layered hexagonal (held flat) Al0.75Sc0.25N with La on 16.7% of the cation sites, clamped to the wurtzite phase's (0001) plane at 0% biaxial strain, one quasi-random Al28Sc12La8N48 cell by r2SCAN+rVV10 (remark: not checked against measurements) -> energy difference from the wurtzite film, E − E_film(wurtzite) 308.3 meV per formula unit
β-Si₃N₄(0001) terminated with 6.0 NH₂/nm² and 6.0 NH/nm², etch step (*N)2(*NH)Si(NH2) + HF(g) → (*N)(*NH)SiF(NH2) + *NH (HF breaking the Si-N back bond (to *N), with a neighbouring group of the surface as the proton's relay), lateral cell area of 1.50 nm² by transition-state theory on ωB97M-V//r2SCAN+rVV10 with a CCSD(T) cluster correction (remark: r2SCAN+rVV10 missed its lab check on barriers) -> common logarithm of the reaction frequency per free site in s⁻¹ at 25 °C, gas supplied at 1 Torr -23.6, common logarithm of the reaction frequency per free site in s⁻¹ at 250 °C, gas supplied at 1 Torr -12.5, common logarithm of the reaction frequency per free site in s⁻¹ at 600 °C, gas supplied at 1 Torr -6.6, lg(k/s⁻¹) at 25 °C, reactant already adsorbed -22.9, lg(k/s⁻¹) at 250 °C, reactant already adsorbed -7.7, lg(k/s⁻¹) at 600 °C, reactant already adsorbed 0.3